Formula	System	Method	Remark	Bader charge of Tl [e]	Net spin moment [μB]
Tl interstitial in hydrogenated amorphous silicon nitride (a-SiN:H, 20 at.% H)	defect charge +2, energetically preferred site of each cell, arithmetic mean over cells	DFT (r2SCAN)	the glass is a bond-switching model; charge or spin leaves the guest in some cells; the guest binds to a flaw of the glass in some cells	0.70	1